Simulation summary

Pt5AgCu3Al3 intermetallic (P2/m), neutral copper monovacancy (next to 4 Al and 8 Pt), calculated in a cell of 24 atoms / DFT-PBEsol / mean radial shift ⟨Δr⟩ of the defect's first neighbours (negative if inward) -0.031 angstrom / maximum atomic displacement in the host lattice 0.122 angstrom
SnPtSe4 (tin platinum selenide) (C2/m) / r2SCAN+D3(BJ)-ATM / volume 24.5 Å³/atom
L11 PtCu, neutral platinum antisite on the copper site, 32-atom cell, Pt-rich growth conditions / MACE-MPA-0 (machine-learned potential) / defect formation enthalpy ΔH_f -0.07 eV
PtAuIn4 intermetallic (R-3m), (11-20) slab, film 4.6 angstroms in thickness / DFT-r2SCAN / DOS within ~0.2 eV of E_F 0.510 states/eV per atom
Co3Sn2S2 (R-3m), neutral S vacancy, 28-atom cell, from the pure elements / PET-OMat-S (machine-learned potential) / defect formation enthalpy ΔH_f 2.38 eV
Si-II / DFT-PBEsol / DOS within ~0.4 eV of E_F 0.322 states/eV per atom / Drude plasma energy ħω_p averaged over directions 10.74 eV / ω_p (basal plane) 10.64 eV / Drude ħω_p (c-axis component) 10.93 eV / orientation-averaged ρλ product 6.073 10⁻¹⁶ Ω m² / basal-plane ρλ 6.073 10⁻¹⁶ Ω m²
InCu3O2 (indium copper oxide) (R-3m), (0001) slab, film 13.0 angstroms in thickness / DFT-PBEsol / electron affinity χ 4.05 eV
NbMoAl10 intermetallic (P312), neutral aluminum monovacancy (site 5 of 5), calculated in a cell of 36 atoms / rev-vdW-DF2 / DOS within ~0.4 eV of E_F 0.500 states/eV per atom
Sr2MgWO6 (I4/m), (100) surface, 11.1 Å film / DFT-PBE / IP 5.46 eV
IrPtSi2 (iridium platinum silicide) (P21/m) / DFT-PBEsol / DOS within ~0.4 eV of E_F 0.159 states/eV per atom
CuAu-ordered AlGaN2 (P-4m2) / rev-vdW-DF2 / bulk modulus 182 GPa
MgSc4CdAl2 intermetallic (R-3m), neutral scandium antisite on the cadmium site, calculated in a cell of 32 atoms / DFT-PBE / DOS within ~0.4 eV of E_F 0.824 states/eV per atom